Calculated properties

| Crystal | Symmetry | Functional | Remark | Result |
|---|---|---|---|---|
| tetragonal V4MoMn3 | P4/mmm, #123 | DFT (r2SCAN) | - | states at the Fermi level per eV per atom of its element (V 3d) 0.34; states at the Fermi level per eV per atom of its element (Mo 4d) 0.23; states at the Fermi level per eV per atom of its element (Mn 3d) 0.27 |
| monoclinic CsAgYCl5 | C2/c, #15 | r2SCAN+rVV10 shifted to the HSE06 gap | - | refractive index at 589 nm (at 29° from a) 1.72; refractive index at 589 nm (at 45° from c) 1.76; refractive index at 589 nm (along b) 1.76 |
| monoclinic Bi2Mo3O12 | C2/c, #15 | DFT (r2SCAN) | - | bulk over shear modulus 1.79; longitudinal sound speed 3.69 km/s; transverse sound speed 2.09 km/s; mean sound speed 2.32 km/s; Debye temperature 284 K; minimum lattice thermal conductivity 0.74 W/(m K) |
| triclinic Cs2AsS5 | P-1, #2 | hybrid DFT (HSE06) | - | calculated band gap 2.86 eV |
| YSeF | P63/mmc | DFT (r2SCAN) | - | mean electron mass 0.64 electron masses |
| rhombohedral Sc3Zr4TaN8 | R-3m, #166 | DFT (r2SCAN) | - | interband ε2 (3 eV) 1.5; interband ε2 (5 eV) 5.4 |
| monoclinic Ba8RhPt2 | C2/m, #12 | r2SCAN+rVV10 | - | field gradient Vzz (Rh) 2.92 ×10²¹ V/m²; field gradient's asymmetry (Rh) 0.35 |
| monoclinic Li2ThTe3 | C2/m, #12 | r2SCAN+rVV10 | - | energy above hull 12 meV/atom; cohesive energy 4.14 eV/atom; density 5.94 g/cm³; formation energy with spin-orbit coupling -1.286 eV/atom |
| GdCmZr2O7 | Imma | DFT (r2SCAN) | - | sizes of spin moments (with spin-orbit coupling, Gd) 6.82 μB; sizes of spin moments (with spin-orbit coupling, Cm) 6.21 μB |
| tetragonal VAl8 | I4/mmm, #139 | DFT (r2SCAN) | - | resistivity times mean free path along worst axis 19.3 ×10⁻¹⁶ Ω m² |
| orthorhombic LaCoAl4 | Pmma, #51 | DFT (r2SCAN) | - | plasma frequency 1.66 eV; rms Fermi velocity 3.17 ×10⁵ m/s; resistivity times mean free path 64.9 ×10⁻¹⁶ Ω m²; lowest plasma frequency 1.48 eV; highest plasma frequency 1.88 eV; resistivity times mean free path along best axis 56.3 ×10⁻¹⁶ Ω m² |
| triclinic C21H15N3O | P-1, #2 | r2SCAN+rVV10 | - | nearest neighbours (C–H) 1.08 Å; nearest neighbours (C–N) 1.30 Å; nearest neighbours (C–O) 1.36 Å; nearest neighbours (C–C) 1.37 Å |
| tetragonal Cs5CuO2Se | P4/mmm, #123 | r2SCAN+rVV10 | - | mean Bader charge (Cs) 0.76 e; mean Bader charge (Cu) 0.33 e; mean Bader charge (O) -1.33 e; mean Bader charge (Se) -1.47 e |
| ZrPd2Au | I4/mmm | DFT (r2SCAN) | - | quadrupole coupling size (Pd) 26.4 MHz; highest NQR line (Pd) 7.92 MHz |
| orthorhombic PtAuSn2 | Pmmn, #59 | DFT (r2SCAN) | - | states at the Fermi level per eV per atom of its element (Pt 5d) 0.19; states at the Fermi level per eV per atom of its element (Au 5d) 0.070; states at the Fermi level per eV per atom of its element (Sn 5s) 0.069; states at the Fermi level per eV per atom of its element (Sn 5p) 0.44 |
| monoclinic C6H4BrHgNO2 | C2/c, #15 | r2SCAN+rVV10 | - | bulk over shear modulus 2.46; longitudinal sound speed 2.75 km/s; transverse sound speed 1.41 km/s; mean sound speed 1.58 km/s; Debye temperature 204 K; minimum lattice thermal conductivity 0.58 W/(m K) |
| monoclinic La(SeO4)Cl | C2/m, #12 | hybrid DFT (HSE06) | - | calculated least direct gap 4.98 eV; calculated band gap with spin-orbit coupling 4.96 eV |
| orthorhombic BiMnO4 | Cmmm, #65 | r2SCAN+U | - | sizes of spin moments (with spin-orbit coupling, Mn) 3.22 μB |
| orthorhombic Ba3Ni2Ga9 | Immm, #71 | DFT (r2SCAN) | - | permittivity at 633 nm (ε1) -1.8; permittivity at 633 nm (ε2) 22 |
| CsRbTl2Cl8 | I-4 | r2SCAN+rVV10 | - | hole mass (in the ab plane) 11 m_e; hole mass (along c) 27 m_e |
| orthorhombic Ti3V3Ir2 | Pmm2, #25 | DFT (r2SCAN) | - | elastic constant (C11) 390 GPa; elastic constant (C12) 133 GPa; elastic constant (C13) 150 GPa; elastic constant (C22) 349 GPa; elastic constant (C23) 124 GPa; elastic constant (C33) 324 GPa |
| Ba3Ca2Mg2Au4 | P-3m1 | DFT (r2SCAN) | - | mean Bader charge (Ba) 1.20 e; mean Bader charge (Ca) 1.27 e; mean Bader charge (Mg) 1.03 e; mean Bader charge (Au) -2.05 e |
| tetragonal Pd2AgAl | P4/mmm, #123 | DFT (r2SCAN) | - | colour CIELAB (L*) 81; colour CIELAB (a*) 5; colour CIELAB (b*) 6; colour CIELAB (C*) 8 |
| monoclinic ordered Na0.5Li0.5AcTe2 | P2/m, #10 | r2SCAN+rVV10 shifted to the HSE06 gap | - | refractive index at 589 nm (perpendicular to the bc plane) 2.76; refractive index at 589 nm (along b) 2.85; refractive index at 589 nm (along c) 2.85 |
| UH2I3 | C2/m | r2SCAN+rVV10 | - | energy of formation -0.75 eV per atom |
| orthorhombic LaY2Ni | Pnma, #62 | DFT (r2SCAN) | - | volume 28.1 Å³ per atom |
| monoclinic Pd8AlSi2 | C2/m, #12 | DFT (r2SCAN) | - | interband ε2 (3 eV) 11; interband ε2 (5 eV) 5.7 |
| tetragonal Ba2Cu4GaGe3 | P-4m2, #115 | DFT (r2SCAN) | - | plasma frequency 4.66 eV; rms Fermi velocity 5.88 ×10⁵ m/s; resistivity times mean free path 13.8 ×10⁻¹⁶ Ω m²; lowest plasma frequency 3.57 eV; highest plasma frequency 5.12 eV; resistivity times mean free path along best axis 11.4 ×10⁻¹⁶ Ω m² |
| tetragonal FeRhGa2 | P4/mmm, #123 | DFT (r2SCAN) | metallic, and in good metals electrons carry most of the heat | bulk over shear modulus 2.20; longitudinal sound speed 5.21 km/s; transverse sound speed 2.77 km/s; mean sound speed 3.10 km/s; Debye temperature 390 K; minimum lattice thermal conductivity 1.1 W/(m K) |
| orthorhombic ordered BaTe0.75Se0.25 | Cmmm, #65 | r2SCAN+rVV10 shifted to the HSE06 gap | - | refractive index at long wavelengths 2.30; electronic permittivity 5.31; refractive index at 589 nm 2.50; birefringence at long wavelengths 0.002; birefringence at 589 nm 0.003; onset of direct absorption at 1 per μm 2.69 eV |
| Pd8SnSi2 | C2/m | DFT (r2SCAN) | - | states at the Fermi level 0.35 per eV per atom |
| monoclinic Cs5NpO5 | C2/m, #12 | r2SCAN+rVV10 | - | energy of formation -2.15 eV per atom |